DFT results

Task: estimate the PBEsol result for KGaBr6 (space group P1) (on the lattice of RbGaBr6) (remark: doubtful).
Answer: conduction-band effective mass 1.96 mₑ

Q: What does r2SCAN give for MgBeCd4S6 (space group #8)?
A: The conduction-band effective mass is 0.22 mₑ.

Q: What does PBEsol give for Li10SiP2S12 (space group #105)?
A: The conduction-band effective mass is 0.54 mₑ.

Task: estimate the LDA result for Cd4SnSiO8 (space group #10).
Answer: conduction-band effective mass 0.16 mₑ